DFT results

formula & case & theory & remark & result \\
\hline
substitutional N on an O site near the amorphous HfO2/amorphous InGa3Zn2O8 interface & 0.6 angstroms inside the InGa3Zn2O8 (amorphous) from interface 1 & HSE06 & one site in one model; a metastable level; the glass itself may hold the carrier; this method missed its lab check & 0/-1 CTL referenced to the VBM of amorphous InGa3Zn2O8 2.42 eV \\
substitutional N on an O site near the amorphous Al2O3/amorphous InGa3Zn2O8 interface & distance to interface 1 = 2.5 Å, in a-InGa3Zn2O8, nearest neighbors 2 × Ga, 2 × Zn & HSE06 & one site in one model; a metastable level; the glass itself may hold the carrier; includes a wider rearrangement of the stack; not converged with the cell's size; an unsure charge correction; this method missed its lab check & +2/+1 CTL referenced to the VBM of amorphous InGa3Zn2O8 2.47 eV; CTL (+2/+1) depth below the a-InGa3Zn2O8 CBM 0.39 eV; +2/+1 CTL referenced to the VBM of amorphous Al2O3 2.23 eV; CTL (+2/+1) depth below the a-Al2O3 CBM 3.21 eV \\